Computed values

- bare Si0.5Ge0.5(100), with buckled dimers (p(2×2)), surface Si atom (bonded to Si and Ge, and to O of the adsorbate; 0.7 Å below the adsorbate-free surface's top heavy atom) beside reacted N2O (split into N2 (with no bond to the surface) and O (on Si)), coverage 0.82 per nm²: r2SCAN+rVV10 (remark: one random arrangement of the alloy; other products may be lower) Si–Si bond length 2.31 Å, bond distance R(Si–Ge) 2.40 Å, interatomic distance of the Si-O bond (substrate to adsorbate) 1.62 Å